Simulation summary

Crystal, Symmetry, Method, Result
Lu6Mn23 intermetallic, Fm-3m, r2SCAN meta-GGA, Mn–Mn nearest-neighbor distance 2.57 Å; shortest Lu–Mn bond length 3.08 Å
ScTa4Ru5 intermetallic, P4/mmm, r2SCAN meta-GGA, absorptive part ε2 of the interband dielectric function averaged from 800 to 2500 nm 34
BaHfPt, P4/nmm, r2SCAN meta-GGA, computed SOC-corrected band gap 0.00 eV
rubidium sodium americium chloride Rb2NaAmCl6, C2/m, r2SCAN+rVV10, energy above the convex hull 38 meV atom⁻¹; energy of cohesion 3.65 eV per atom; ρ_calc 3.61 g/cm3; formation enthalpy with spin-orbit coupling -2.340 eV per atom
CrTa2O5N, P21, r2SCAN+U shifted to the HSE06 gap, direct absorption onset at α = 1 μm⁻¹ 3.29 eV; computed onset–gap separation (E_onset − E_gap) 0.42 eV; direct absorption onset at α = 10 μm⁻¹ 3.69 eV; absorption coefficient at 589 nm from direct transitions 0.00 per μm; maximum theoretical PV efficiency for a 0.5-micrometer-thick absorber (direct absorption only) 2.4 %
Ca2ScAg3 intermetallic, P4/mmm, r2SCAN meta-GGA, electronic density of states at the Fermi level N(EF) 0.71 per eV per atom
CaPtZn4 intermetallic, F-43m, r2SCAN meta-GGA, EFG tensor eigenvalue Vzz for Ca 0.00 ×10²¹ V/m²; EFG tensor eigenvalue Vzz for Pt 0.00 ×10²¹ V/m²; EFG tensor eigenvalue Vzz for Zn -2.21 ×10²¹ V/m²; asymmetry parameter η of the Zn EFG tensor 0.00; magnitude of the Zn quadrupole coupling constant 6.51 MHz; max. NQR freq. (Zn) 1.95 MHz
Ag2CrS2F, P-3m1, r2SCAN meta-GGA, "bandgap pressure coefficient αP 0.9 meV/GPa; computed band gap volume deformation potential -0.08 eV; computed aV (lowest direct gap) -0.08 eV; volume dependence of the magnetic moment, ∂ln m/∂ln V 0.28; bulk modulus (K) 83.6 GPa"
CaCo(PO4)2, C2/m, r2SCAN+U, C44 30.5 GPa; C55 52.7 GPa; C66 36.8 GPa; C15 -30.9 GPa; C25 -10.5 GPa; C35 2.5 GPa
C15H13HgNOS2, Cc, r2SCAN+rVV10, occupation n_2p per N atom 3.5; occupied N 2p band center relative to the valence band maximum -4.38 eV; occupation n_1s per H atom 0.7; occupied H 1s band center relative to the valence band maximum -6.21 eV; occupation n_5d per Hg atom 9.8; occupied Hg 5d band center relative to the valence band maximum -6.14 eV
thallium magnesium nickel oxide Tl4MgNi4O12, P1, r2SCAN+U, magnetization M 0.0 μB per atom
actinium ruthenium thallium hydride AcRuTlH6, P3m1, r2SCAN meta-GGA, E_f -0.4 eV per atom
calcium gold zinc germanide Ca2Au3Zn4Ge, P-4m2, r2SCAN meta-GGA, 450 nm reflectance 68 %; 550 nm reflectance 73 %; 633 nm reflectance 71 %; 650 nm reflectance 71 %
V4InC2S, P-6m2, r2SCAN meta-GGA, bare conduction-electron plasma energy Ep 3.69 eV; minimum unscreened plasma energy over polarizations 2.48 eV; lowest-energy plasmon 18.38 eV; fraction of incident sunlight absorbed by an opaque specimen 44 %; fraction of daylight transmitted by a 10-nm-thick film 25 %; hyperbolic window width 0.00 eV
barium yttrium fluoride BaYF5, P4/mmm, r2SCAN meta-GGA, energy above the convex hull 31 meV atom⁻¹; energy of cohesion 5.87 eV per atom; ρ_calc 5.40 g/cm3
NiSbP, P213, r2SCAN meta-GGA, color coordinate L* 83; a* coordinate in CIELAB color space 1; CIE 1976 b* coordinate 0.00; colour coordinate C* (CIELAB) 1